SiGe:Al (F-43m, N_Al = 7.3×10²⁰ cm⁻³, 3.12% of Ge sites), chemically ordered alloy, periodic neutral impurities, r2SCAN lattice of the undoped host, spin-orbit coupling neglected by TASK on r2SCAN geometries (remark: not checked against measurements) → number of free holes per dopant 1
InAs (F-43m) with Be on 6.25% of the In sites (1.1×10²¹ cm⁻³), periodic array of neutral dopants, at the undoped r2SCAN+rVV10 lattice, no spin-orbit coupling by TASK on r2SCAN geometries (remark: not checked against measurements) → number of free holes per dopant 1
Ge (Fd-3m) doped with 0.781 at.% substitutional Al (3.4×10²⁰ cm⁻³), regularly spaced neutral dopants, constrained to the pristine r2SCAN cell, no SO coupling, CBM assigned to the L point by TASK on r2SCAN geometries (remark: not checked against measurements) → number of free holes per dopant 1
SiGe:B (F-43m, N_B = 3.7×10²⁰ cm⁻³, 1.56% of Si sites), chemically ordered alloy, periodic neutral impurities, r2SCAN lattice of the undoped host, spin-orbit coupling neglected by r2SCAN (remark: not checked against measurements) → number of free holes per dopant 1
Si3Ge (P-4m2) with Al on 4.17% of the Si sites (1.5×10²¹ cm⁻³), ordered alloy, periodic array of neutral dopants, site beside 2 Si and 2 Ge, at the undoped r2SCAN lattice, site symmetry mm2, no spin-orbit coupling by r2SCAN (remark: not checked against measurements; another form is close in energy, and other methods may prefer it) → number of free holes per dopant 1
SiGe:Al (F-43m, N_Al = 3.7×10²⁰ cm⁻³, 1.56% of Si sites), chemically ordered alloy, periodic neutral impurities, r2SCAN lattice of the undoped host, spin-orbit coupling neglected by LAK on r2SCAN geometries (remark: not checked against measurements) → number of free holes per dopant 1
Si3Ge (P-4m2) with B on 6.25% of the Ge sites (7.5×10²⁰ cm⁻³), ordered alloy, periodic array of neutral dopants, at the undoped r2SCAN lattice, no spin-orbit coupling by r2SCAN (remark: not checked against measurements) → number of free holes per dopant 1
InAs:Zn (F-43m, N_Zn = 6.6×10²⁰ cm⁻³, 3.7% of In sites), ordered doping with neutral centers, lattice parameters constrained to undoped r2SCAN+rVV10 values, excluding spin-orbit coupling by TASK on r2SCAN geometries (remark: not checked against measurements) → number of free holes per dopant 1